* Sn$_3$K$_2$Br$_8$ (C2/m): r2SCAN+rVV10 mean Bader charge on potassium atoms 0.86 e, mean Bader charge on tin atoms 1.19 e, mean Bader charge on bromine atoms -0.66 e
* Nb$_4$FeMnO$_{12}$ (P2$_1$): r2SCAN+U bulk modulus divided by modulus of rigidity 2.54, longitudinal sound velocity 6.59 km s⁻¹, shear sound velocity 3.35 km s⁻¹, mean sound speed 3.75 km s⁻¹, Debye temperature T$_D$ 493 K, minimum lattice contribution to the thermal conductivity 1.4 W/mK
* AgSnSe2 (R-3m): r2SCAN Ag 4d orbital occupancy per atom 9.8, occupied Ag 4d band centre relative to E$_F$ -4.07 eV, Sn 5s orbital occupancy per atom 1.7, occupied Sn 5s band centre relative to E$_F$ -6.57 eV, Sn 5p orbital occupancy per atom 1.9, Se 4p orbital occupancy per atom 4.6
* BiAg$_2$Mg (P4/mmm): r2SCAN ε$_1$ at 633 nm -7.2, dielectric loss factor ε″ at 633 nm wavelength 44
* Zr2NbIr9 (P4/mmm): r2SCAN free-carrier plasma frequency 5.50 eV, root-mean-square Fermi velocity 5.93 ×10⁵ m/s, ρλ 10.4 ×10⁻¹⁶ Ω m², minimum plasma energy ħω_p 5.24 eV, ω$_p$,max 5.62 eV, best-axis ρλ 9.85 ×10⁻¹⁶ Ω m²
* AlNb$_2$Sb$_3$ (P-4m2): r2SCAN atomic volume 20.5 A^3/atom
* RaLiPo$_2$ (P4/nmm): r2SCAN+rVV10 Po 6p orbital occupancy per atom 5.0, occupied Po 6p band centre relative to E$_F$ -3.08 eV
* Pd$_3$BaAs$_2$ (C2/m): r2SCAN Ba 5p orbital occupancy per atom 6.0, occupied Ba 5p band centre relative to E$_F$ -13.66 eV, Pd 4d orbital occupancy per atom 9.3, occupied Pd 4d band centre relative to E$_F$ -3.17 eV, As 4s orbital occupancy per atom 1.7, occupied As 4s band centre relative to E$_F$ -11.43 eV
* Sn$_6$Co$_4$Hf (I-42m): r2SCAN resistivity–mean free path product along the worst axis 24.9 ×10⁻¹⁶ Ω m², charge-current spin polarization P$_j$ 4 %
* Al$_3$Rh$_2$Y$_2$ (C2/m): r2SCAN bare intraband plasma frequency ħω_p 3.99 eV, minimum unscreened plasma energy over polarizations 3.28 eV, lowest bulk plasmon energy 15.05 eV, quasi-static Q$_{LSPR}$ (−ε$_1$/ε$_2$) at 633 nm 0.29, solar absorptance of an opaque sample 42 %, T$_{vis}$ of a 10 nm film 35 %
* PuP$_2$O$_7$ (Pa-3): r2SCAN+U atomic volume 17.2 A^3/atom
* Hf2Al4C5 (R-3m): r2SCAN bulk elastic modulus 198 GPa
* CsSnIF2 (Pm): r2SCAN+rVV10 shifted to the HSE06 gap optical absorption edge at 1 μm⁻¹ (direct transitions only) 3.61 eV, calculated offset of the absorption onset above the band gap 0.00 eV, optical absorption edge at 10 μm⁻¹ (direct transitions only) 3.78 eV, optical absorption coefficient for vertical transitions at a wavelength of 589 nm 0.00 per μm, ideal solar cell efficiency for a 0.5 μm thick absorber with direct absorption only 0.8 %
* C$_2$H$_8$Li$_2$N$_{10}$O$_3$ (P-1): r2SCAN+rVV10 hole effective mass at 5° from [10−1] 8.1 m₀, hole effective mass at 22° from [101] 26 m₀
* EuRu2As2 (I4/mmm), 99Ru Mössbauer effect: r2SCAN ruthenium isomer shift referenced to metallic ruthenium -0.57 mm/s, eQV_zz(Ru) 0.20 mm/s, V$_{zz}$(Ru) 2.53 ×10²¹ V/m², η of the EFG at Ru 0.00
* Y3Ni4Si4 (Immm): r2SCAN resistivity–mean free path product along the worst axis 21.8 ×10⁻¹⁶ Ω m²